Computed values

When the (0001) surface of hexagonal diamond Sn (space group P63/mmc) (11.3 Å film, hydrogen-capped) is calculated with vdW-DF-C09, the surface formation energy with respect to the bulk and H2 molecules is 0.416 J/m².

We ran PBE on Tl2In2IClBr2 (space group P4mm) and found that its volume per atom is 35.2 A^3/atom.